DFT results

1. Ba3Ta4O12 [P4/mmm]: r²SCAN formation enthalpy -3.2 eV per atom
2. Dy4OsIn [F-43m]: r²SCAN average energy of a set of vacancies 1.43 eV
3. monoclinic K₃AlO₃ (potassium aluminum oxide) [No. 12]: G0W0@r2SCAN calculated direct bandgap Eg,dir (G0W0 with SOC) 5.86 eV, calculated energy difference between the lowest direct and fundamental quasiparticle gaps (G₀W₀ including spin–orbit coupling) 0.02 eV
4. rhombohedral lithium niobite [No. 160], V_Nb⁰: r²SCAN M_tot(with vacancy) − M_tot(pristine) 1 μ_B